{"compound": "silicon on the gallium site near the interface of Si3N4 on polar-face Al0.25Ga0.75N", "system": "Al0.25Ga0.75N (000-1) N-face against Si3N4, interface 2, 3.9 Å into Al0.25Ga0.75N, site bonded to 4 N", "method": "r²SCAN", "remark": "one site in one model; shallow levels aren't counted", "stable charge across the gap of Al0.25Ga0.75N [e]": 1}